Calculated properties

crystal	system	method	remark	mean ICOHP per O-Ga bond, added O with 3 Ga neighbors [eV]	mean O-Ga bond order (ICOBI) for added O bonded to 3 Ga
initially bare GaN(10-10), after replacing 2 N by 3 O at 4.1 places per nm²	0.99 nm² cell	r²SCAN+rVV10	from a provisional projection	-5.48	0.57